Simulation summary

GFN1-xTB (tight binding) run on Ga3Al3P2As4 [Pmn21], 2 + 2 superlattice finished: B_0 = 64 GPa